Calculated properties

r2SCAN+rVV10 predicts that Ge DB with Ge_2O backbonding near the Al₂O₃/Ge(001) interface (0.9 Å into the Ge from interface 1, the upper (001) face of Ge against Al2O3, total charge 0, reaction: Ge• + HF → Ge-F + H) (remark: one path at one site in one model; the released atom ends up bonded, not free; not checked against measurements) has an E_TS − E(DB⁰) − E(HF, gas) of 0.19 eV.
hybrid DFT (HSE06) predicts that an undercoordinated In with one dangling bond, two bonds to As and one to O near the interface of HfO₂-capped, In-terminated InAs(001) (0.3 Å into the InAs from interface 1, the upper cation-terminated (001) face of InAs against HfO2, total charge 0, reaction: among the atoms of In• + HF, a step that breaks As-In and F-H and forms As-H) (remark: one path at one site in one model; a more direct path may be much lower; not checked against measurements) has an E_TS − E(DB⁰) − E(HF, gas) of 0.57 eV.